DFT results

| Compound | Space group | System | Functional | Remark | ⁹¹Zr isotropic hyperfine coupling constant [MHz] |
|---|---|---|---|---|---|
| monoclinic zirconium(IV) oxide | P2₁/c | substitutional tantalum on the zirconium site next to substitutional scandium on the zirconium site, charge -1, spin 1/2, about C1 symmetry, nucleus: Zr with 7 O at 2.06 to 2.26 Å, 3.47 Å from the atom with the most spin | r2SCAN on HSE06 geometries | hardly checked against measurements for such a metal; the isotropic part is numerically unsure by about 3 MHz; the isotropic part lacks core polarization; in a test radical the isotropic part was over 25% off the all-electron value | -4.56 |